DFT results

Compound & System & Theory & Remark & Ga 2p binding energy relative to the average for gallium in the defect-free film [eV] \\
\hline
amorphous In-Ga oxide (In:Ga = 1:2) & Ga atom (neighbours O at 1.79, 1.82 and 1.84 Å; H at 1.63 Å; nearest metal In at 3.06 Å; 1.63 Å from the defect) at interstitial H (charge -1; as H on metal; nearest metals Ga at 1.6 Å, In at 1.9 Å, Ga at 2.9 Å, Ga at 3.3 Å and In at 3.6 Å) & r²SCAN ΔSCF & not checked against measurements; a learned potential made the glass; usually not the lowest form at this charge; without the cell's charged background, about 0.2 eV higher per unit of positive charge & -0.57 \\